Task: estimate the DFT (PBEsol) result for tetragonal MgHg4Se5 [I-4m2].
Answer: elastic tensor component C44 21.28 GPa, Poisson's ratio (Voigt–Reuss–Hill average) 0.371, polycrystalline longitudinal sound velocity 3.106 km s⁻¹, polycrystalline transverse sound velocity 1.405 km s⁻¹ and θD^el 154.8 K